Simulation summary

TlCoIrCl6 (space group C2) was studied in r2SCAN+U+rVV10, where its magnetic moment equals 0.0 μB per atom.

Within r²SCAN, La2AuSn (space group P21/m) is found to have a volume of 30 Å³ per atom.